First-principles data

compound & symmetry & system & functional & result \\
\hline
Mg$_{2}$Pt$_{9}$Ni & P4/mmm & zinc incorporated on the magnesium sublattice, site fraction 1/8 & r2SCAN meta-GGA & DOS near E$_{F}$ (about ±0.4 eV) 0.843 states/eV per atom; spin polarisation of the electronic states near the Fermi level -13.54 % \\
Fr$_{4}$Zn$_{2}$Cd$_{2}$SbAs$_{3}$ & Imm2 & - & HSE06 hybrid DFT & energy of mixing ΔE$_{mix}$ (reference states: Fr$_{2}$ZnCdAs$_{2}$ and Fr$_{2}$ZnCdSb$_{2}$, both in space group P$\bar{6}$m2) 25.59 meV/atom \\